Calculated properties

| formula | space group | system | experiment | functional | remark | calculated Eg [eV] |
|---|---|---|---|---|---|---|
| tetragonal zirconium dioxide | - | +3% strain along the [001] axis, no transverse cell relaxation | unstrained ZrO2 (tetragonal, P42/nmc): band gap = 5.8 eV | RPBE | - | 4.2 |
| PtPdTe4O10 | P-1 | - | - | HSE06@PBE | - | 1.9 |
| InMnO3 | P63/mmc | -1.6% biaxial strain in the (0001) plane | - | DFT (PBEsol) | not the ground state | 0.0 |
| AlNbHf3Si3 | Pm | - | - | DFT (PBEsol) | - | 0.0 |
| PdNi2 | P-6m2 | - | - | AM05 | - | 0.0 |
| Y3TaO7 | Cmcm | +2% biaxial strain in the (001) plane | - | HSE06@PBE | - | 5.4 |
| AlIn2P2Sb | P3m1 | at the lattice parameters of In2AlAs2Sb | - | hybrid DFT (HSE06) | - | 0.0 |
| InBiLa2O6 | P-6m2 | - | - | HSE06@PBE | - | 2.1 |